compound & symmetry & case & experimental value & theory & result \\
\hline
SrIr2Ge2 & I4/mmm, No. 139 & - & - & DFT-r2SCAN & mass per unit volume 10.77 g/cm³; ΔE vs. competing phases -96 meV per atom; atomisation energy per atom 5.48 eV per atom; D(EF) 0.23 per eV per atom \\
Ti2TaMo2 & R-3m, No. 166 & - & - & DFT-r2SCAN & mass per unit volume 9.48 g/cm³; ΔE vs. competing phases -5 meV per atom; atomisation energy per atom 5.83 eV per atom; D(EF) 1.08 per eV per atom \\
Sr16TaNb7O24N8 & Amm2, No. 38 & - & - & DFT-r2SCAN & mass per unit volume 5.47 g/cm³; ΔE vs. competing phases 0 meV per atom; atomisation energy per atom 6.06 eV per atom \\
sphalerite zinc telluride & - & - & density 5.641 g/cm³ (sphalerite type, 298 K, X-ray diffraction), cohesive energy 109 kcal/mol & DFT-r2SCAN & mass per unit volume 5.61 g/cm³; atomisation energy per atom 2.44 eV per atom \\
Gd8InAl7O24 & P-1 & - & - & DFT-r2SCAN & mass per unit volume 7.50 g/cm³; ΔE vs. competing phases 29 meV per atom; atomisation energy per atom 6.65 eV per atom \\
SrRh3Zn2 & P6/mmm, No. 191 & - & - & r2SCAN+rVV10 & mass per unit volume 8.50 g/cm³; ΔE vs. competing phases 26 meV per atom; atomisation energy per atom 4.16 eV per atom; D(EF) 0.81 per eV per atom \\
NaNbO3 (sodium metaniobate) & Pna21, No. 33 & - & NaNbO3 (orthorhombic, Pbcm): density 4.55 g/cm³ & DFT-r2SCAN & mass per unit volume 4.60 g/cm³; ΔE vs. competing phases -48 meV per atom; atomisation energy per atom 5.95 eV per atom \\
rhombohedral dibismuth tritelluride & - & NSP calculation & Bi2Te3 (tellurobismuthite, R-3m): density 7.815 g/cm³ & r2SCAN+D4 & mass per unit volume 7.51 g/cm³ \\
Y5Ge3 & P63/mcm & - & density 5.4 g/cm³ (hexagonal) & DFT-r2SCAN & mass per unit volume 5.46 g/cm³; ΔE vs. competing phases -41 meV per atom; atomisation energy per atom 4.96 eV per atom; D(EF) 0.49 per eV per atom \\
keutschite (AgCu2AsS4) & - & - & - & DFT-r2SCAN & mass per unit volume 4.68 g/cm³; ΔE vs. competing phases 21 meV per atom; atomisation energy per atom 3.41 eV per atom \\
Ga2AlAsTe3 & P1, No. 1 & - & - & DFT-r2SCAN & mass per unit volume 5.09 g/cm³; ΔE vs. competing phases 42 meV per atom; atomisation energy per atom 3.14 eV per atom \\
La4Ti5Te3O24 & P1, No. 1 & - & - & DFT-r2SCAN & mass per unit volume 5.39 g/cm³; ΔE vs. competing phases 7 meV per atom; atomisation energy per atom 6.01 eV per atom \\